Relaxed structures from a DFT study of interstitial Na at the threading screw (c-type) dislocation in GaN (P63mc)

They can include metastable forms and reference structures, such as a clean host or a free molecule. Learned potentials proposed many of the starting structures, and made any amorphous part.

The defect in the dipole's cell (Ga336N336Na, charge -1), relaxed in r2SCAN:
673
Lattice="17.5781 -19.2567 2.5678 20.6375 19.2567 -2.5087 0 0 10.3674" pbc="T T T"
N 16.973 10.512 -1.359
N 15.391 13.268 -1.431
N 20.151 10.532 -1.252
N 23.315 10.565 -1.296
N 24.894 13.345 -1.285
N 18.573 13.275 -1.22
N 21.73 13.317 -1.169
N 20.13 16.07 -0.97
N 23.294 16.098 -0.996
Ga 13.75 8.683 -0.933
Ga 26.499 8.773 -0.853
Ga 15.35 11.429 -0.827
Ga 15.346 5.939 -0.665
Ga 16.944 8.686 -0.695
Ga 23.325 8.73 -0.654
Ga 24.916 11.495 -0.718
Ga 24.912 5.997 -0.648
Ga 20.14 8.702 -0.6
Ga 18.546 11.431 -0.637
Ga 21.732 11.465 -0.599
Ga 16.958 14.162 -0.62
Ga 18.545 5.953 -0.51
Ga 21.735 5.97 -0.503
Ga 20.132 14.2 -0.479
Ga 23.318 14.228 -0.511
Ga 16.958 3.208 -0.327
Ga 20.151 3.219 -0.274
Ga 23.334 3.239 -0.332
Ga 18.523 16.942 -0.283
N 4.239 3.237 -0.247
Ga 21.703 16.965 -0.238
Ga 12.197 0.465 0.023
Ga 15.389 0.469 -0.005
Ga 18.576 0.47 0.007
Ga 21.751 0.481 0.013
Ga 24.903 0.51 -0.019
N 7.487 3.224 0.061
N 9.259 0.392 0.238
Ga 2.62 2.288 0.234
N 32.855 3.273 0.16
Ga 17.014 -2.277 0.329
Ga 23.39 -2.265 0.369
Ga 5.817 2.285 0.356
Ga 34.461 2.264 0.415
Ga 13.829 -2.273 0.491
N 9.045 5.935 0.498
N 31.238 5.994 0.549
Ga 26.567 -2.249 0.575
Ga 31.257 2.243 0.71
N 10.614 8.677 0.681
Ga 24.981 -5.027 0.762
N 8.946 -3.128 0.788
N 10.734 3.205 0.806
N 29.596 3.242 0.772
N 29.656 8.754 0.78
N 7.428 -5.9 0.936
Ga 12.247 -5.005 0.926
Ga 10.635 -2.232 0.948
Ga 9.043 2.383 0.873
Ga 7.385 5.024 0.873
Ga 32.883 5.061 0.946
N 12.219 5.928 0.964
N 28.061 5.992 1.001
N 13.792 8.67 1.022
Ga 28.143 -5.045 1.143
N 31.41 -3.207 1.07
Ga 8.979 7.763 1.142
N 26.48 8.75 1.101
N 15.395 11.398 1.125
Ga 10.651 -7.742 1.17
N 24.898 11.506 1.236
N 5.812 -3.151 1.321
N 15.373 5.903 1.291
N 24.908 5.955 1.307
N 16.968 8.661 1.258
N 23.317 8.718 1.3
N 18.572 11.413 1.315
N 17.02 14.118 1.331
Ga 29.741 -7.81 1.418
Ga 9.062 -4.966 1.379
N 34.574 -3.234 1.441
Ga 29.714 -2.298 1.421
N 13.8 3.128 1.435
N 26.516 3.167 1.379
Ga 10.578 5.015 1.387
Ga 29.713 5.048 1.407
N 18.556 5.918 1.444
N 20.148 8.682 1.353
N 21.732 11.47 1.354
N 23.312 14.255 1.443
Ga 7.472 -7.744 1.522
N 21.737 5.936 1.452
Ga 12.161 7.77 1.524
N 20.15 14.218 1.475
Ga 31.334 -5.062 1.638
N 16.976 3.157 1.63
N 23.343 3.178 1.625
Ga 28.112 7.827 1.596
Ga 13.756 10.511 1.621
N 7.16 -0.363 1.669
N 28.216 0.334 1.662
N 20.161 3.171 1.682
Ga 26.521 10.581 1.74
N 18.563 16.969 1.676
N 21.721 17.002 1.716
Ga 5.873 -5.017 1.794
N 1.028 -0.409 1.843
N 4.162 -0.385 1.806
Ga 15.348 7.766 1.827
Ga 15.375 13.219 1.796
Ga 7.395 -2.244 1.896
N 32.988 -0.479 1.878
N 36.093 -0.424 1.88
N 24.969 0.408 1.944
Ga 28.173 2.285 1.881
Ga 13.751 5.018 1.862
Ga 26.539 5.05 1.857
Ga 24.935 7.81 1.873
Ga 16.957 10.501 1.872
Ga 23.339 10.556 1.935
Ga 24.929 13.325 1.944
N 29.457 -0.404 2.006
N 12.251 0.287 1.979
N 15.416 0.393 1.951
N 18.593 0.416 1.962
N 21.777 0.422 1.97
Ga 18.55 7.775 1.992
Ga 21.748 7.791 2.008
Ga 20.156 10.518 1.982
Ga 18.576 13.226 2.017
Ga 32.955 -2.394 2.077
Ga 12.229 2.217 2.054
Ga 16.954 5.032 2.094
Ga 23.348 5.053 2.1
Ga 21.743 13.292 2.061
Ga 4.246 -2.273 2.188
N 2.608 2.355 2.191
Ga 20.153 5.042 2.166
Ga 23.324 16.059 2.232
N 15.391 -16.024 2.321
N 18.601 -16.022 2.257
N 17.02 -2.333 2.284
N 20.21 -2.326 2.26
N 23.407 -2.329 2.328
Ga 8.803 0.347 2.314
Ga 15.384 2.285 2.317
Ga 24.961 2.309 2.291
N 5.796 2.383 2.306
Ga 20.142 16.028 2.255
N 13.84 -2.356 2.443
Ga 18.572 2.297 2.398
Ga 21.765 2.305 2.4
N 34.436 2.342 2.38
N 16.997 -13.284 2.525
N 20.204 -13.287 2.519
N 18.617 -5.065 2.49
N 21.808 -5.067 2.528
Ga 31.333 0.355 2.531
N 18.607 -10.545 2.619
N 17.017 -7.8 2.646
N 20.211 -7.807 2.62
N 15.424 -5.07 2.598
N 26.626 -2.375 2.553
Ga 2.596 0.464 2.587
Ga 5.712 0.477 2.588
Ga 37.658 0.452 2.648
N 13.807 -13.253 2.712
N 23.415 -13.3 2.692
N 21.809 -10.553 2.686
N 15.413 -10.528 2.715
N 23.406 -7.815 2.747
N 24.997 -5.073 2.718
Ga 17.011 -0.451 2.703
Ga 26.567 -0.452 2.711
Ga 20.19 -0.445 2.703
Ga 23.376 -0.437 2.724
Ga 34.518 0.442 2.654
Ga 17.003 -16.973 2.804
N 13.818 -7.798 2.82
Ga 13.848 -0.455 2.759
N 8.959 2.272 2.831
N 31.232 2.264 2.783
N 7.414 5.055 2.827
N 25.005 -10.575 2.909
N 12.236 -5.078 2.878
N 10.681 -2.415 2.908
N 32.836 5.075 2.888
N 12.205 -10.512 2.954
N 26.584 -7.848 3.014
Ga 18.621 -3.197 2.982
Ga 21.803 -3.193 3.008
Ga 4.19 3.211 2.98
Ga 18.598 -14.222 3.073
N 10.612 -7.752 3.127
N 28.161 -5.17 3.094
Ga 15.448 -3.202 3.077
Ga 10.716 -0.529 3.113
N 9.025 7.754 3.1
Ga 15.412 -14.225 3.16
Ga 21.782 -14.226 3.152
Ga 20.195 -11.469 3.248
Ga 17.032 -5.95 3.216
Ga 20.209 -5.952 3.184
Ga 24.988 -3.185 3.164
Ga 17.014 -11.467 3.259
Ga 18.613 -8.71 3.268
Ga 21.791 -8.714 3.323
Ga 23.382 -5.954 3.3
N 9.011 -4.978 3.34
N 29.841 -2.709 3.327
Ga 7.369 3.177 3.274
Ga 32.819 3.173 3.315
N 10.623 4.964 3.349
Ga 23.374 -11.481 3.402
Ga 13.834 -11.441 3.432
Ga 15.436 -8.702 3.367
N 29.781 -7.843 3.373
Ga 13.857 -5.959 3.403
Ga 12.305 -3.229 3.378
N 29.651 5.013 3.364
Ga 24.96 -8.739 3.528
N 7.432 -7.738 3.479
N 12.202 7.738 3.482
N 28.072 7.807 3.547
Ga 12.241 -8.684 3.603
Ga 26.525 -6.008 3.583
N 31.415 -5.154 3.583
Ga 28.117 -3.35 3.644
N 13.79 10.506 3.578
Ga 10.651 -11.444 3.734
Ga 10.656 -5.917 3.748
Ga 8.974 5.916 3.723
N 26.489 10.576 3.693
Ga 28.143 -8.739 3.848
N 5.845 -4.97 3.752
N 28.01 2.231 3.844
N 13.796 4.978 3.82
N 26.477 5.033 3.81
Ga 31.283 5.96 3.783
N 15.379 7.749 3.783
N 24.904 7.8 3.826
N 16.972 10.514 3.826
N 15.384 13.27 3.75
Ga 9.063 -8.676 3.934
N 7.429 -2.163 3.854
Ga 29.562 -0.938 3.916
N 18.559 7.766 3.945
Ga 10.569 8.684 3.91
N 20.151 10.532 3.934
N 23.32 10.558 3.888
N 24.898 13.335 3.898
Ga 29.742 -6.007 3.989
Ga 9.079 -3.154 3.993
N 33.079 -2.529 3.989
N 12.24 2.176 3.998
Ga 10.56 3.133 3.999
Ga 29.703 3.163 4.012
N 16.971 5.004 4.048
N 21.735 7.784 3.961
Ga 29.701 8.737 4.008
N 18.564 13.279 3.971
N 21.731 13.314 4.015
N 4.255 -2.227 4.144
N 20.148 5.02 4.119
N 23.317 5.033 4.052
Ga 7.478 -5.917 4.163
N 24.896 2.277 4.243
Ga 12.152 5.921 4.192
Ga 28.118 5.97 4.211
N 20.127 16.068 4.21
N 23.293 16.094 4.188
Ga 31.366 -3.343 4.313
N 31.337 -0.363 4.314
N 15.386 2.245 4.271
Ga 13.75 8.683 4.251
Ga 26.522 8.736 4.325
N 18.566 2.262 4.352
N 21.74 2.272 4.353
Ga 15.347 11.431 4.355
Ga 5.894 -3.168 4.546
N 2.643 0.505 4.54
N 5.845 0.538 4.52
Ga 15.346 5.939 4.518
Ga 24.936 5.98 4.535
Ga 16.944 8.687 4.488
Ga 23.336 8.722 4.53
Ga 24.924 11.482 4.464
N 34.52 0.481 4.592
N 37.681 0.494 4.604
Ga 26.54 3.239 4.604
Ga 20.143 8.701 4.585
Ga 18.544 11.433 4.55
Ga 21.735 11.461 4.585
Ga 16.941 14.166 4.581
Ga 34.6 -3.368 4.706
N 13.778 -0.503 4.714
N 16.981 -0.488 4.658
N 20.163 -0.482 4.657
N 23.318 -0.483 4.677
N 26.392 -0.504 4.672
Ga 13.744 3.195 4.658
Ga 18.547 5.953 4.673
Ga 21.743 5.968 4.681
Ga 20.131 14.198 4.705
Ga 23.32 14.223 4.673
N 16.993 -16.912 4.764
Ga 33.093 -0.781 4.844
N 18.603 -3.223 4.937
Ga 7.502 -0.399 4.907
Ga 28.024 0.48 4.865
N 4.237 3.239 4.938
Ga 16.959 3.208 4.856
Ga 20.155 3.219 4.909
Ga 23.344 3.236 4.851
Ga 18.516 16.929 4.901
Ga 21.7 16.962 4.947
N 18.595 -14.173 5.027
N 15.396 -3.223 5.033
N 21.805 -3.226 4.965
Ga 4.253 -0.445 5.04
N 15.397 -14.18 5.117
N 21.792 -14.168 5.106
N 20.212 -5.964 5.138
N 25.009 -3.234 5.126
Ga 1.055 -0.461 5.073
Ga 36.101 -0.484 5.107
N 10.462 -0.399 5.093
N 17.002 -11.439 5.213
N 20.202 -11.439 5.201
N 18.608 -8.701 5.221
N 17.008 -5.958 5.17
Ga 12.197 0.464 5.207
Ga 15.388 0.468 5.179
Ga 18.575 0.47 5.191
Ga 21.748 0.481 5.198
Ga 24.894 0.508 5.169
N 7.487 3.227 5.245
N 15.406 -8.691 5.319
N 21.81 -8.71 5.277
N 23.414 -5.974 5.256
N 12.168 -3.194 5.341
N 32.782 3.348 5.292
N 23.402 -11.458 5.356
N 13.802 -11.428 5.383
N 13.798 -5.948 5.359
N 9.259 0.392 5.422
Ga 2.616 2.289 5.418
Ga 18.585 -16.051 5.486
N 25.005 -8.736 5.485
N 26.602 -5.99 5.542
Ga 17.013 -2.279 5.513
Ga 20.201 -2.277 5.489
Ga 5.817 2.287 5.54
Ga 15.393 -16.064 5.563
N 12.2 -8.682 5.559
N 28.216 -3.228 5.612
Ga 23.387 -2.267 5.555
Ga 34.375 2.294 5.603
Ga 20.184 -13.298 5.748
N 10.606 -11.445 5.692
N 10.591 -5.917 5.707
Ga 18.616 -5.029 5.72
Ga 13.828 -2.276 5.675
N 9.047 5.94 5.683
N 31.214 6.031 5.741
Ga 17.001 -13.301 5.755
N 28.191 -8.75 5.806
Ga 15.43 -5.028 5.828
Ga 21.8 -5.03 5.758
Ga 26.561 -2.25 5.76
Ga 13.824 -13.293 5.929
Ga 23.368 -13.308 5.92
Ga 15.423 -10.535 5.942
Ga 18.603 -10.542 5.85
Ga 21.788 -10.547 5.916
N 9.02 -8.68 5.889
Ga 17.022 -7.782 5.876
Ga 20.204 -7.787 5.851
N 29.782 -5.989 5.949
Ga 24.977 -5.028 5.948
N 10.617 8.69 5.866
Ga 23.387 -7.793 5.977
N 8.946 -3.133 5.972
Ga 31.034 0.395 5.994
N 10.734 3.208 5.99
N 29.475 3.383 5.951
N 29.645 8.772 5.963
Ga 24.972 -10.567 6.139
Ga 13.835 -7.776 6.051
N 7.43 -5.911 6.119
Ga 12.245 -5.01 6.11
Ga 10.634 -2.235 6.132
Ga 9.043 2.384 6.057
Ga 7.386 5.028 6.057
Ga 32.889 5.122 6.103
N 12.219 5.933 6.148
Ga 12.236 -10.527 6.18
Ga 26.561 -7.806 6.248
N 28.006 6.051 6.157
N 13.792 8.681 6.206
Ga 28.141 -5.037 6.336
N 31.348 -3.209 6.255
Ga 31.205 2.638 6.344
Ga 8.982 7.771 6.326
N 26.46 8.773 6.277
N 15.391 11.425 6.309
Ga 10.65 -7.753 6.354
N 16.965 8.672 6.442
N 24.888 11.515 6.417
N 5.812 -3.156 6.504
N 15.372 5.909 6.475
N 24.894 5.967 6.488
N 20.14 8.694 6.537
N 23.308 8.725 6.483
N 18.557 11.444 6.502
N 21.724 11.477 6.537
N 16.982 14.2 6.529
Ga 29.737 -7.812 6.601
Ga 9.062 -4.971 6.563
N 13.8 3.131 6.619
N 26.489 3.189 6.558
Ga 10.579 5.018 6.571
Ga 29.65 5.157 6.615
N 18.554 5.923 6.628
N 21.73 5.943 6.635
N 23.305 14.259 6.626
Ga 7.476 -7.757 6.705
N 34.539 -3.23 6.659
Ga 29.696 -2.287 6.684
Ga 12.162 7.777 6.708
N 20.141 14.229 6.657
Ga 31.325 -5.063 6.809
N 32.905 -0.485 6.78
N 28.223 0.375 6.823
N 16.975 3.159 6.813
N 23.336 3.183 6.807
Ga 28.087 7.863 6.777
Ga 13.756 10.524 6.805
N 7.159 -0.365 6.852
N 20.158 3.174 6.865
Ga 26.511 10.595 6.922
N 18.558 16.989 6.851
N 21.713 17.003 6.901
Ga 5.874 -5.022 6.978
N 1.023 -0.41 7.028
N 4.16 -0.387 6.99
Ga 13.751 5.021 7.046
Ga 26.524 5.072 7.041
Ga 15.347 7.772 7.011
Ga 15.365 13.247 6.986
Ga 7.394 -2.246 7.08
N 36.092 -0.434 7.063
N 29.521 -0.325 7.069
N 15.417 0.394 7.135
N 18.595 0.417 7.147
N 24.985 0.417 7.132
Ga 28.15 2.335 7.08
Ga 24.926 7.82 7.055
Ga 16.95 10.514 7.056
Ga 23.332 10.562 7.118
Ga 24.923 13.331 7.127
Ga 32.894 -2.318 7.244
N 12.252 0.289 7.163
N 21.782 0.424 7.155
Ga 12.229 2.219 7.237
Ga 18.546 7.781 7.175
Ga 21.741 7.798 7.191
Ga 20.144 10.535 7.164
Ga 18.548 13.27 7.198
Ga 21.733 13.299 7.245
Ga 16.952 5.035 7.277
Ga 20.15 5.045 7.349
Ga 23.341 5.058 7.282
N 18.592 -16.023 7.443
Ga 4.245 -2.276 7.372
N 20.215 -2.324 7.444
N 2.603 2.353 7.375
Ga 20.125 16.037 7.442
Ga 23.317 16.062 7.416
N 15.36 -16.029 7.524
N 17.022 -2.332 7.468
N 23.419 -2.324 7.513
Ga 8.802 0.347 7.497
Ga 15.384 2.287 7.5
Ga 24.954 2.319 7.476
N 5.794 2.381 7.49
N 13.841 -2.354 7.627
Ga 18.571 2.298 7.581
Ga 21.762 2.307 7.583
N 34.366 2.341 7.573
N 16.995 -13.283 7.71
N 20.204 -13.286 7.703
N 18.62 -5.064 7.674
N 21.816 -5.064 7.712
N 26.655 -2.343 7.74
N 18.608 -10.544 7.803
N 17.02 -7.796 7.828
N 20.215 -7.805 7.804
N 15.425 -5.068 7.781
Ga 34.492 0.387 7.766
Ga 2.594 0.463 7.771
Ga 5.711 0.476 7.772
Ga 37.654 0.451 7.84
N 23.418 -13.295 7.877
N 13.813 -13.226 7.88
N 15.417 -10.52 7.893
N 21.812 -10.549 7.87
N 23.413 -7.806 7.932
N 25.013 -5.057 7.903
Ga 13.848 -0.454 7.942
Ga 17.012 -0.449 7.887
Ga 20.193 -0.444 7.887
Ga 23.387 -0.432 7.906
Ga 26.597 -0.431 7.908
Ga 16.986 -16.973 7.99
N 13.819 -7.794 8.003
N 8.958 2.272 8.014
N 7.415 5.056 8.01
N 25.012 -10.561 8.095
N 12.203 -10.501 8.136
N 12.236 -5.075 8.062
N 10.68 -2.413 8.092
N 32.887 5.251 8.057
N 26.602 -7.81 8.202
Ga 18.624 -3.195 8.165
Ga 21.812 -3.189 8.192
N 31.15 2.897 8.215
Ga 4.188 3.21 8.163
Ga 15.404 -14.218 8.341
Ga 18.596 -14.221 8.255
Ga 21.784 -14.222 8.336
N 10.61 -7.745 8.31
N 28.211 -5.059 8.295
Ga 15.449 -3.2 8.26
Ga 25.014 -3.169 8.347
Ga 10.716 -0.527 8.295
Na 32.065 0.952 8.277
N 9.027 7.756 8.284
Ga 17.014 -11.465 8.442
Ga 20.197 -11.467 8.432
Ga 17.035 -5.948 8.399
Ga 20.214 -5.949 8.367
Ga 15.439 -8.695 8.548
Ga 18.616 -8.708 8.451
Ga 21.797 -8.709 8.506
Ga 23.396 -5.945 8.484
N 9.009 -4.975 8.523
Ga 7.368 3.176 8.457
N 10.623 4.964 8.532
Ga 23.379 -11.473 8.586
Ga 13.839 -11.422 8.611
N 29.786 -7.813 8.558
Ga 13.858 -5.955 8.586
Ga 12.305 -3.227 8.561
N 29.943 -2.407 8.643
Ga 32.875 3.433 8.599
N 29.555 5.216 8.562
Ga 24.974 -8.718 8.711
N 7.426 -7.73 8.662
N 12.203 7.739 8.665
N 28.038 7.88 8.732
Ga 12.241 -8.674 8.786
Ga 26.566 -5.954 8.761
N 31.418 -5.091 8.762
N 13.793 10.507 8.76
Ga 10.645 -11.413 8.923
Ga 10.656 -5.912 8.931
N 5.84 -4.967 8.935
Ga 28.219 -3.211 8.854
Ga 8.974 5.917 8.907
N 26.477 10.604 8.877
Ga 28.151 -8.723 9.033
N 7.427 -2.162 9.038
N 27.979 2.318 9.02
N 13.796 4.978 9.003
N 26.45 5.072 8.999
Ga 31.266 6.015 8.956
N 15.379 7.749 8.966
N 24.891 7.818 9.01
Ga 9.059 -8.662 9.119
Ga 29.882 -0.497 9.122
N 18.558 7.766 9.128
N 21.73 7.786 9.143
Ga 10.57 8.685 9.093
Ga 29.756 -5.973 9.176
Ga 9.078 -3.151 9.176
N 33.001 -2.248 9.21
N 12.24 2.177 9.181
Ga 10.56 3.133 9.183
Ga 29.606 3.374 9.195
N 16.969 5.004 9.231
N 23.305 5.037 9.235
Ga 29.692 8.763 9.191
Ga 7.475 -5.911 9.348
N 4.251 -2.227 9.327
N 20.143 5.02 9.302
N 24.882 2.285 9.429
Ga 12.152 5.922 9.375
Ga 28.058 6.064 9.415
Ga 31.403 -3.288 9.505
N 15.385 2.246 9.454
N 18.564 2.263 9.535
N 21.734 2.273 9.537
Ga 5.891 -3.166 9.73
N 2.639 0.503 9.723
N 5.844 0.537 9.704
N 16.982 -0.486 9.841
N 20.166 -0.481 9.84
N 34.476 0.476 9.761
N 37.669 0.494 9.791
Ga 13.744 3.195 9.841
Ga 26.51 3.268 9.785
N 16.979 -16.915 9.948
Ga 34.527 -3.239 9.861
N 13.778 -0.501 9.898
N 23.325 -0.481 9.858
N 26.42 -0.488 9.867
Ga 28.06 0.503 10.043
N 18.605 -3.22 10.12
N 21.808 -3.224 10.148
Ga 7.501 -0.399 10.091
N 18.597 -14.174 10.21
N 15.397 -3.22 10.216
Ga 4.25 -0.446 10.224
N 31.274 0.428 10.203
N 15.397 -14.174 10.299
N 21.792 -14.169 10.289
N 20.214 -5.963 10.321
N 25.015 -3.228 10.308
Ga 1.047 -0.461 10.256
Ga 32.899 -0.521 10.31
Ga 36.069 -0.477 10.287
N 10.462 -0.398 10.276
N 17.006 -11.436 10.397
N 20.205 -11.44 10.385
N 18.611 -8.699 10.404
N 17.012 -5.951 10.352
N 23.417 -5.972 10.439
N 23.404 -11.457 10.539
N 15.416 -8.671 10.501
N 21.812 -8.709 10.46
N 13.801 -5.94 10.542
N 12.169 -3.19 10.524
N 13.825 -11.371 10.564
Ga 15.371 -16.07 10.728
Ga 18.579 -16.052 10.668
N 12.203 -8.662 10.742
N 25.008 -8.733 10.666
N 26.609 -5.985 10.717
Ga 20.203 -2.276 10.672
N 28.232 -3.22 10.796
Ga 17.007 -13.302 10.936
Ga 20.186 -13.298 10.932
N 10.603 -11.391 10.878
N 10.592 -5.908 10.89
Ga 18.619 -5.025 10.904
Ga 21.802 -5.029 10.94
Ga 18.608 -10.541 11.033
N 28.196 -8.745 10.99
Ga 20.207 -7.785 11.034
Ga 15.433 -5.024 11.012
Ga 23.368 -13.309 11.103
Ga 13.874 -13.214 11.125
Ga 15.443 -10.506 11.129
Ga 21.789 -10.547 11.099
N 9.016 -8.656 11.074
Ga 17.029 -7.771 11.06
N 29.796 -5.98 11.132
Ga 13.84 -7.766 11.234
Ga 23.389 -7.793 11.16
Ga 24.973 -10.566 11.321
Ga 12.243 -10.504 11.365
Ga 26.562 -7.806 11.427
